compound & space group & case & method & result \\
\hline
Li$_{2}$TaSbO$_{6}$ & R3, No. 146 & neutral antimony vacancy defect (VSb), 40-atom simulation cell & DFT-PBE & calculated widest DOS gap near the Fermi level E$_{F}$ 1.972 eV; calculated gap between the highest occupied and lowest unoccupied levels 0.000 eV \\
AlBNP & P-6m2 & neutral P vacancy, under +1.5% of biaxial strain in the (0001) plane (on the ordered crystal's own axes), 48-atom cell & DFT-HSE06 & calculated widest DOS gap near the Fermi level E$_{F}$ 1.346 eV; calculated gap between the highest occupied and lowest unoccupied levels 1.346 eV; total spin moment per cell 1 μ_B; maximum spin magnetic moment on a single atom 0.395 μ_B \\